Simulation summary

Q: What does HSE06 give for PbSSnTe (P21/m)?
A: The lattice constant a is 7.559 Å, the lattice constant b is 4.360 Å, the lattice constant c is 7.670 Å, the density is 6.788 g/cm³, the mean distance to the nearest neighbour is 2.899 Å and the β of the conventional cell is 110.0 °.

Q: What does r2SCAN give for Zn_Co in Co4CuNb (F-43m) (1 in 16)?
A: The lattice constant a is 6.652 Å, the mean distance from the doped site to its 6 nearest neighbours is 2.388 Å and the change in volume per atom is 0.984 %.